Simulation summary

Calculations on an O atom (of a hydroxyl; neighbours Zn at 2.00 Å (which has 4 O), Ga at 2.17 Å (5 O), In at 2.17 Å (5 O); H at 0.977 Å; 0.98 Å from the defect) at interstitial H (charge -1; as a hydroxyl; nearest metals Zn at 2.3 Å, In at 2.6 Å, In at 2.7 Å, In at 2.8 Å and Ga at 2.9 Å) in amorphous InGaZnO4 of low density (4.75 g/cm³) with HSE06 ΔSCF on r2SCAN geometries (remark: a learned potential made the glass; metals trap two of the electrons, and in HSE06 such forms are almost never as stable as charge +1; includes a lasting rearrangement of the glass; without the cell's charged background, about 0.2 eV higher per unit of positive charge) yield an O 1s core-level shift (CLS) from the mean O binding energy in the pristine film of 1.30 eV.